Calculated properties

With r2SCAN+rVV10, we obtain for the reaction AsH3(g) → AsH2* + H* (dissociative adsorption; AsH2 goes to the Si atom and H to the Ge atom) at neighbouring atoms of two dimers in one row (bare Si and bare Ge) on unpassivated, adsorbate-free Si(001) surface, 2×1 (periodic surface cell, 2.36 nm²) a R(As-Si) in the transition-state geometry, new bond of 2.37 angstrom, a R(H-Ge) in the transition-state geometry, new bond of 1.90 angstrom, a d(As–H) at the TS (bond cleaved) of 1.78 angstrom and a lower limit of the transition-state imaginary frequency of 774 1/cm.